compound; system; method; remark; Ga 1s binding energy shift in the initial-state approximation, relative to the Ga mean in the pristine film [eV]; initial-state chemical shift of the Ga 1s XPS binding energy from the same atom's defect-free value [eV]
non-crystalline In–Ga–Zn oxide with [In]:[Ga]:[Zn] = 3:2:1; "Ga atom (neighbours O at 1.85, 1.85 and 1.89 Å; H at 1.60 Å; nearest metal Ga at 3.03 Å; 1.6 Å from the defect) at an O vacancy holding one H (charge +1; as H on metal; the missing O was bonded to 2 In, 1 Ga and 1 Zn; nearest metals Ga at 1.9 Å, Zn at 2.5 Å, In at 2.7 Å, In at 3.1 Å and In at 3.6 Å)"; DFT (r2SCAN); "not checked against measurements; a learned potential made the glass; without the cell's charged background, about 0.2 eV higher per unit of positive charge; with the core hole its sign may differ"; 0.04; 0.12